Calculated properties

ZrSiC2(11-20) surface (space group P63mc, no. 186), 8.2 Å thick; PBEsol; mean nearest-neighbour distance 1.926 Å; slab thickness d between the centres of the outermost atoms 6.904 Å; minimum nearest-neighbour distance 1.782 Å
Co2Sb(100) surface (space group P4/nmm, no. 129), 3.7 Å thick; PBEsol; mean nearest-neighbour distance 2.390 Å; slab thickness d between the centres of the outermost atoms 2.988 Å; minimum nearest-neighbour distance 2.265 Å
wurtzite zinc selenide(10-10) surface, 13.8 Å thick; PBEsol; mean nearest-neighbour distance 2.401 Å; slab thickness d between the centres of the outermost atoms 11.90 Å; minimum nearest-neighbour distance 2.322 Å
titanium arsenide(11-20) surface (space group P63/mmc, no. 194), 9.1 Å thick; PBE; mean nearest-neighbour distance 2.500 Å; slab thickness d between the centres of the outermost atoms 7.792 Å; minimum nearest-neighbour distance 2.442 Å
Pb2SeS(110) surface (space group P4/mmm, no. 123), 6.1 Å thick; PBE; mean nearest-neighbour distance 2.741 Å; slab thickness d between the centres of the outermost atoms 2.875 Å; minimum nearest-neighbour distance 2.675 Å
Zn2Sn2GeO8(100) surface (space group C2/m, no. 12), 5.2 Å thick; PBEsol; mean nearest-neighbour distance 1.928 Å; slab thickness d between the centres of the outermost atoms 3.305 Å; minimum nearest-neighbour distance 1.871 Å
Cd2PCl(11-20) surface (space group R3m, no. 160), 8.6 Å thick; r2SCAN; mean nearest-neighbour distance 2.500 Å; slab thickness d between the centres of the outermost atoms 7.400 Å; minimum nearest-neighbour distance 2.418 Å
Pb6S3SeTe2(100) surface (space group C2/m, no. 12), 6.6 Å thick; PBE; mean nearest-neighbour distance 2.828 Å; slab thickness d between the centres of the outermost atoms 5.022 Å; minimum nearest-neighbour distance 2.564 Å